First-principles data

In2Ta2NbSe6 (space group R32), (0001) surface by PET-MAD → E_ads(H2, molecular) (MLIP energies and geometries) -0.11 eV